Computed values

DFT-HSE06 gives MgSc2GeO6 [P-6m2] a calculated band gap Eg of 3.05 eV.
DFT (LDA) gives zinc germanium phosphide [Aem2] (remark: doubtful: the gap is so narrow that the bands may be crossed or inverted) a calculated band gap Eg of 0.09 eV. In the lab, ZnGeP2 (I-42d) shows a band gap of 2.2 eV.
BEEF-vdW gives ThCuNO [P4/nmm] a calculated band gap Eg of 0.45 eV.
DFT-HSE06 predicts that SnBeLi2Se4 [I-4] (at 1.5 GPa) has a calculated band gap Eg of 2.95 eV.
DFT-PBEsol gives ZnNi2Y2 [Immm] (+0.75% shear strain between [100] and [010]) a calculated band gap Eg of 0.00 eV.
mTASK predicts that SnSiTe3 [P-31m] (+0.75% biaxial strain in the (0001) plane) has a calculated band gap Eg of 0.00 eV.
DFT-PBEsol gives Al6NP4As [P3m1] (at 6 GPa) a calculated band gap Eg of 0.18 eV.
DFT-r2SCAN gives GaZn3Li4Ca2 [P-4m2] a calculated band gap Eg of 0.00 eV.